First-principles data

[ωB97M-V with measured sublimation enthalpies and rev-vdW-DF2's formation energy of the solid] the reaction W(CO)6(g) + 2/3 Si3H8(g) → WSi2(s) + 6 CO(g) + 8/3 H2(g) (remark: this method missed its lab check): Δ_rH(298 K) = 0.77 eV
[ωB97M(2) with measured sublimation enthalpies] reaction Rh(EtCp)(chd)(g) + 2 HCHO(g) → Rh(s) + C6H6(g) + 7/2 C2H2(g) + 2 CO(g) + 4 H2(g), chd: 1,3-cyclohexadiene (remark: the same calculation in ωB97M-V missed its lab check): Δ_rH(298 K) = 7.83 eV
[ωB97M-V with measured sublimation enthalpies] reaction Ir(EtCp)(chd)(g) + 13/2 N2H4(g) → Ir(s) + 13 HCN(g) + 15 H2(g), chd: 1,3-cyclohexadiene (remark: this method missed its lab check): Δ_rH(298 K) = 11.14 eV
[CCSD(T) with measured sublimation enthalpies and rev-vdW-DF2's formation energy of the solid] the reaction 5 MoO2Br2(g) + 4 Si2Cl6(g) + 17 H2(g) → Mo5Si3(s) + 5 SiBr2Cl2(g) + 14 HCl(g) + 10 H2O(g): Δ_rH(298 K) = -3.21 eV
[ωB97M(2) with measured sublimation enthalpies] reaction Ru(cymene)(tmm)(g) + 4 CH3CH(CH3)OH(g) → Ru(s) + 4 CH3C(CH3)O(g) + 7 C2H4(g), cymene: p-cymene, tmm: trimethylenemethane (remark: the same calculation in ωB97M-V missed its lab check): Δ_rH(298 K) = 5.14 eV
[CCSD(T) with measured sublimation enthalpies and rev-vdW-DF2's formation energy of the solid] reaction 3 MoCl5(g) + 6 SiH3CH3(g) → Mo3Si(s) + 5 SiCl3CH3(g) + 17/2 H2(g) + CH4(g): Δ_rH(298 K) = -17.84 eV
[ωB97M-V with measured sublimation enthalpies] reaction Mo((CH3)3CN)2(N(CH3)2)2(g) + 6 AlH3(N(CH3)3)(g) → Mo(s) + 6 AlH2(N(CH3)2)(g) + 4 N(CH3)3(g) + 3 C2H6(g) (remark: this method missed its lab check): Δ_rH(298 K) = -0.35 eV
[ωB97M(2) with measured sublimation enthalpies and rev-vdW-DF2's formation energy of the solid] reaction Ru(EtCp)2(g) + 1/3 Si3H8(g) → RuSi(s) + 2 cyclo[C(CHCH3)CHCHCHCH](g) + 7/3 H2(g) (remark: the same calculation in ωB97M-V missed its lab check): Δ_rH(298 K) = 1.75 eV